Simulation summary

formula; case; functional; Si-Sn distance (bond to the leaving group) [Å]
intermediate no. 3 in the aqueous reaction of the HF2⁻ anion that cleaves the Si-Sn bond of SiH2(OH)-SnH3, a SiGeSn cluster model; "3 further explicit waters, etchant at 1 mol/L, associative path; at this point: with the bond broken and a new group on the center"; B3LYP-D4/C-PCM; 4.909